First-principles data

Q: What does DFT-LDA give for perovskite BaTiO3 with 1 Ca for Ba and 1 Hf for Ti in 8 formula units (one quasi-random cell, stress-free, space group R3m, pseudocubic axes a ≤ b ≤ c) (remark: the same calculation in r2SCAN+rVV10 missed its lab check; the cell is polar, so this may be a frozen ferroelectric's response)?
A: The frequency of the a-polarised soft phonon is 54 cm^-1, the frequency of the soft mode polarized along b is 54 cm^-1, the soft-mode frequency along the c axis is 54 cm^-1, the proportion of the ionic dielectric response along a arising from the soft phonon is 0.39, the soft-mode fraction of the ionic dielectric tensor component ε_ion,bb is 0.39 and the soft-mode dielectric strength normalised to the sum over all polar phonons (E ∥ c) is 0.39.

Task: estimate the PBEsol ΔSCF on r2SCAN+rVV10 geometries result for an F atom (in C5HF6O2; bonded to C; one of 6 alike) of reacted hexafluoroacetylacetone (enol) (split into C5HF6O2 (on Hf) and H (on O)) on aminated monoclinic HfO2(001), with 3.8 bridging NH2 and 3.8 bridging OH per nm² (coverage 0.95 per nm²) (remark: not checked against measurements; the surface is metastable, as it has a lower form; other products may be lower).
Answer: F 1s chemical shift relative to F bonded to C in gas-phase Hhfac, mean over 6 alike atoms -1.79 eV

Task: estimate the RPBE on r2SCAN geometries result for the recoil ejection of S from the surface of clean Mo(100) + 1.3 S/nm² (0.79 nm² slab at 0 K, outermost S launched along the outward normal, 5 bonds to substrate Mo) (remark: the same calculation in r2SCAN missed its lab check on differences between elements' cohesive energies).
Answer: energy to remove a neutral S atom to infinity without relaxation 6.30 eV

Task: estimate the RPBE//r2SCAN+rVV10 result for the reaction Sb(CH3)3(g) → Sb(CH3)2* + CH3* (dissociative adsorption; the two halves go to facing atoms of two dimer rows) at whichever two nearby dimer atoms give the lowest path (bare Ge and bare Ge) on clean Ge(001)-(2×1) (2.56 nm² supercell) (remark: not checked against measurements).
Answer: E_ads before reaction (negative = bound) -0.46 eV, reaction energy ΔE, separated reactants → product -0.70 eV and ΔE_rxn from the separated reactants to the product, at the most favourable site found -1.08 eV

Task: estimate the HSE06 hybrid DFT result for silver at the gallium position in zinc-blende GaP (remark: may be too deep; less sure for a partly filled d or f shell).
Answer: acceptor ionization energy (1-/0) 0.51 eV, (1-/0) CTL below the CBM 1.75 eV, (2-/1-) CTL above the VBM 0.98 eV and (2-/1-) CTL below the CBM 1.28 eV

Q: What does harmonic transition-state theory on optB88-vdW//rev-vdW-DF2 give for the splitting of surface-bound MoO2Br2 into adsorbed MoOBr2 and one oxygen adatom on the silicon-terminated (110) face of Mo3Si precovered with 7.4 bromine atoms per square nanometer (supercell area of 1.35 nm²) (remark: the same calculation in rev-vdW-DF2 missed its lab check on clean surfaces' barriers; the layer rearranges into a higher form than its reference, and a lower one may exist; no saddle, and the path may rise further; may be too fast, as any rise to the separated fragments isn't counted)?
A: The 200 °C forward rate constant, log10(k/s⁻¹) is 1.2, the 300 °C forward rate constant, log10(k/s⁻¹) is 2.8 and the 400 °C forward rate constant, log10(k/s⁻¹) is 3.9.

Q: What does LAK on r2SCAN geometries give for α-Ga2O3 (R-3c) doped with W on 1.56% of the Ga sites (6.5×10²⁰ cm⁻³) (neutral dopants in a periodic supercell, undoped r2SCAN lattice parameters, without SOC) (remark: not checked against measurements)?
A: The theoretical mean in-gap impurity-band position ⟨EIB⟩ − E_VBM (majority spin) is 3.58 eV, the theoretical lowest energy of the dopant-induced majority-spin band in the gap, referenced to the top of the valence band is 3.54 eV, the theoretical upper edge of the majority-spin impurity band in the gap, measured from the valence band maximum is 3.66 eV, the fractional occupancy f of the majority-spin impurity band within the gap is 100 %, the weight of the majority-spin in-gap impurity states on the W site is 79 % and the contribution of the atoms neighboring W to the majority-spin in-gap impurity band is 12 %.

Task: estimate the DD-RSH-CAM result for Pd on Al's site in rhombohedral LaAlO3 [R-3c] (remark: a charge may not be stable).
Answer: ZPL position for hole capture by a center of charge -1 3.26 eV, E_rel (h⁺ capture at q = -1) 1.36 eV, average phonon energy for hole capture in charge state -1 78 meV, lower-bound Huang-Rhys factor for capture of a hole by the defect with charge -1 17.5, classical barrier for nonradiative hole capture in charge state -1 0.67 eV and photoluminescence peak energy for radiative recombination of a valence-band hole with the defect in charge state -1 1.90 eV

Q: What does r2SCAN+rVV10 give for the reaction Zr* + 4 F* + pyridine(g) → Zr vacancy + ZrF4(py)(g) (py = pyridine) at a top Zr atom (originally bonded to 6 F; already out on the surface, 6.4 Å from its lattice site) on fluorinated monoclinic ZrO2(-111), with 18.0 F per nm² (in a rebuilt form of the surface, 1.33 nm² cell) (remark: not checked against measurements; the surface has many rebuilt forms, and lower ones may exist; the surface is metastable, as it has a lower form)?
A: The overall reaction energy per atom removed is 1.40 eV.

Task: estimate the r2SCAN meta-GGA result for a Zn atom (bonded to 4 O; 3.62 Å from the defect) at interstitial H (charge -1; as a hydroxyl; nearest metals Zn at 2.5 Å, Zn at 2.5 Å, Zn at 2.7 Å, Ga at 2.8 Å and In at 3.1 Å) in In-Ga-Zn oxide (amorphous, 1:1:2 metal atomic ratio) (remark: not checked against measurements; a learned potential made the glass; it may ionize in a larger cell; metals trap two of the electrons, and in HSE06 such forms are almost never as stable as charge +1; includes a lasting rearrangement of the glass; without the cell's charged background, about 0.2 eV higher per unit of positive charge; with the core hole its sign may differ).
Answer: Zn 1s BE shift (initial state only) vs. mean Zn BE of the defect-free film 0.07 eV and initial-state Zn 1s core-level binding energy shift relative to the same atom in the defect-free structure 0.09 eV

Task: estimate the HSE06 hybrid DFT result for fluorine at the oxygen position in hexagonal La2O3 (6-fold La-coordinated O site, mean distance 2.73 Å, total magnetic moment 1 μB for q = 0 and 0 μB for q = -1, metastable configuration for q = -1) (remark: such energies were too low in their lab check).
Answer: optical ionization energy (vertical) for electron detrapping from charge -1 0.92 eV

Q: What does rev-vdW-DF2//r2SCAN+rVV10 give for the removal of one surface atom as InBr(g) on Br-covered InP(110) at a coverage of 1.4 Br atoms/nm², starting from the clean surface (1.47 nm² supercell) (remark: not checked against measurements; an upper bound)?
A: The lowest removal energy found among the sites, with any ligands supplied by the surface is 2.10 eV.

Task: estimate the r2SCAN meta-GGA result for tungsten at the aluminum position in α-Al2O3 [R-3c] (M_tot = 1 μ_B at q = +2, M_tot = 2 μ_B at q = +1) (remark: a lower state was found; such values missed their lab check).
Answer: PL FWHM (0 K, electron capture, initial charge +2) 0.74 eV and emission bandwidth at 0 K for hole capture by a center of charge +1 0.69 eV

Task: estimate the harmonic transition-state theory on RPBE//rev-vdW-DF2 result for the reaction AlCpCl* → AlCl* + (Cp)* on Al/Cu-terminated η2-CuAl(001) (axes b < c < a).
Answer: 200 °C forward rate constant, log10(k/s⁻¹) 5.7, 300 °C forward rate constant, log10(k/s⁻¹) 6.7, 400 °C forward rate constant, log10(k/s⁻¹) 7.5 and base-10 logarithm of the per-site reverse rate constant in s⁻¹ at 300 °C and unit coverages 7.8

Task: estimate the r2SCAN meta-GGA result for diamond (space group Fd-3m) doped with 3.12 at.% substitutional nitrogen on carbon sites (5.5×10²¹ atoms/cm³) (periodically repeated neutral impurity with 3m point symmetry, at the pure host's r2SCAN lattice constants) (remark: not checked against measurements).
Answer: mean bond distance between the nitrogen atom and its first neighbours 1.611 Å, minimum nearest-neighbor bond length d_min of N 1.476 Å, length of the longest bond between nitrogen and its nearest neighbours 2.015 Å, shift of N away from its nominal lattice site 0.23 Å, magnetic moment per dopant atom 1 μB and mean undoped-host bond length at the substitution site 1.541 Å

Q: What does LC-ωPBE-D3(BJ)/SMD//B3LYP-D4 give for HCl + Sn(OH)(CH3)2(OSn(OH)2(CH3)) → SnCl(OH)(CH3)2 + Sn(OH)3(CH3) (in water) (undissociated solutes at 1 mol L⁻¹ in pure water, no explicit solvent molecules) (remark: checked against only a few measurements)?
A: The reaction free energy at 25 °C is -75.3 kJ mol⁻¹.

Q: What does r2SCAN meta-GGA give for a Zn atom (neighbours O at 1.89, 2.00 and 2.00 Å; H at 1.66 Å; nearest metal Zn at 2.79 Å; 1.66 Å from the defect) at two interstitial H from a split H2 (charge 0; as one H on metal and a hydroxyl; the metals nearest to either H are Zn at 1.7 Å, Zn at 1.7 Å, Zn at 2.3 Å, Ga at 2.4 Å and Ga at 2.6 Å) in reduced-density amorphous InGaZnO4 (ρ = 5.53 g cm⁻³) (remark: such values missed their lab check; a learned potential made the glass)?
A: The ⁶⁷Zn quadrupole coupling C_Q (eQV_zz/h) is -13.0 MHz and the EFG tensor asymmetry is 0.39.

Task: estimate the rev-vdW-DF2 result for the band of the antisymmetric Si-C stretch of CH3 bonded to Si (mixed with the rock of CH3 bonded to Si; 2 modes per cell) at the reacting site after the step SiMe3(NMe2) → SiMe3* + NMe2* on adsorbate-free Si(100) with tilted dimers in a p(2×2) arrangement (1.2 nm² surface cell) (remark: the product may have lower forms).
Answer: intensity-weighted average harmonic wavenumber 674 cm^-1

Q: What does harmonic transition-state theory on optB88-vdW//rev-vdW-DF2 give for the reaction of adsorbed Al(CH3)2Cl with adsorbed CuCl to form adsorbed Al(CH3)2Cl2 and an adsorbed copper atom on Al/Cu-terminated θ-CuAl2(101) (remark: the same calculation in rev-vdW-DF2 missed its lab check on barriers; the surface itself rearranges; the path's real top is probably higher; only an estimate, as no saddle converged)?
A: The log₁₀(k1/s⁻¹), forward step, per site with θ = 1 for each adsorbed reactant, T = 200 °C is 7.8, the log₁₀(k1/s⁻¹), forward step, per site with θ = 1 for each adsorbed reactant, T = 300 °C is 8.6, the log₁₀(k1/s⁻¹), forward step, per site with θ = 1 for each adsorbed reactant, T = 400 °C is 9.1 and the base-10 logarithm of the per-site reverse rate constant in s⁻¹ at 300 °C and unit coverages is 10.0.

Q: What does r2SCAN+rVV10 give for the reaction O(surface) + 2 HF(g) → 2 F(surface) + H2O(g) on initially bare α-quartz SiO2(0001), closed by siloxane bridges, after replacing 2.8 O per nm² by 2 F each (1.44 nm² cell) (remark: not checked against measurements)?
A: The cumulative average reaction energy up to this coverage, starting from zero is -1.66 eV and the interval-averaged reaction energy (coverage from 1.4/nm² to the current coverage) is -1.54 eV.

Task: estimate the r2SCAN on r2SCAN+rVV10 geometries result for a surface Zn atom (bonded to 4 O, and to O of the adsorbate; 1.1 Å below the adsorbate-free surface's top heavy atom; one of 2 alike) beside the adsorbed product of the step OH* + EtOH → OEt* + H2O on hydroxylated (0001) surface of wurtzite ZnO with 5.6 bridging OH groups per nm² (areal coverage of 0.92 per square nanometer) (remark: the slab has an unscreened polarization field; the product may have lower forms).
Answer: ground-state Bader charge of Zn 1.32 e and q_Bader(Zn) with the core hole (hole charge included) 1.88 e

Q: What does PBEsol on HSE06 geometries give for a pair made of gallium at the indium position and molybdenum at the indium position in bixbyite In2O3 (charge +1, spin 1, on the In site with 6 O at a mean 2.18 Å and the In site with 6 O at a mean 2.19 Å, about C1 symmetry, nucleus: In with 6 O at 2.11 to 2.28 Å, 3.38 Å from the atom with the most spin) (remark: not a gapped ground state in this method; the isotropic part lacks core polarization)?
A: The A_iso(¹¹⁵In) is 62.6 MHz and the anisotropic ¹¹⁵In hyperfine interaction constant b (A∥ = a + 2b) is 0.97 MHz.

Task: estimate the optB88-vdW on rev-vdW-DF2 geometries result for an ordered monolayer of the phosphonic acid C10H6F17O3P (R-PO(OH)2 → RPO3* + H2, R = 1H,1H,2H,2H-perfluorodecyl) on pristine Al(111) (coverage 2.9 molecules nm⁻², 1 per surface cell) (remark: this kind of calculation missed its lab check; such changes were mostly too negative; noisy by about 0.05 eV; a thicker slab binds a little more weakly).
Answer: work function shift ΔΦ on coating 0.85 eV

Task: estimate the optB88-vdW//rev-vdW-DF2 result for cyclo[C(CHC)CH(O)CHCCH]* → CHCCHCH(O)CCHC* on Rh(100) (remark: the same calculation in rev-vdW-DF2 missed its lab check).
Answer: activation barrier relative to the adsorbed reactant 0.78 eV